According to r²SCAN, YPt2GeSi (space group P4/nmm) has a reflectance (λ = 450 nm) of 40 %, a reflectance (λ = 550 nm) of 50 %, a reflectance (λ = 633 nm) of 56 % and a reflectance (λ = 650 nm) of 57 %. At the r²SCAN level, ScNiIrGa (space group I-4m2) shows a reflectance (λ = 450 nm) of 44 %, a reflectance (λ = 550 nm) of 48 %, a reflectance (λ = 633 nm) of 53 % and a reflectance (λ = 650 nm) of 55 %. At the r²SCAN level, tetragonal Rh₉Ir₂Cu (space group P4/mmm, No. 123) shows a reflectance (λ = 450 nm) of 75 %, a reflectance (λ = 550 nm) of 80 %, a reflectance (λ = 633 nm) of 81 % and a reflectance (λ = 650 nm) of 81 %. At the r²SCAN level, rhombohedral LaMg₂Cu₂Ge₂ (space group R-3m, No. 166) shows a reflectance (λ = 450 nm) of 49 %, a reflectance (λ = 550 nm) of 39 %, a reflectance (λ = 633 nm) of 47 % and a reflectance (λ = 650 nm) of 48 %. At the r²SCAN level, cubic AuZr₄S₈ (space group F-43m, No. 216) shows a reflectance (λ = 450 nm) of 32 %, a reflectance (λ = 550 nm) of 39 %, a reflectance (λ = 633 nm) of 33 % and a reflectance (λ = 650 nm) of 32 %. At the r²SCAN level, cubic Ti₃TlC (space group Pm-3m, No. 221) shows a reflectance (λ = 450 nm) of 62 %, a reflectance (λ = 550 nm) of 51 %, a reflectance (λ = 633 nm) of 48 % and a reflectance (λ = 650 nm) of 47 %. According to r²SCAN, Sr2LaAu2 (space group P4/mbm) has a reflectance (λ = 450 nm) of 58 %, a reflectance (λ = 550 nm) of 60 %, a reflectance (λ = 633 nm) of 60 % and a reflectance (λ = 650 nm) of 60 %. At the r²SCAN level, tetragonal La₅Ru₂Pd (space group I4/mcm, No. 140) shows a reflectance (λ = 450 nm) of 55 %, a reflectance (λ = 550 nm) of 59 %, a reflectance (λ = 633 nm) of 61 % and a reflectance (λ = 650 nm) of 62 %.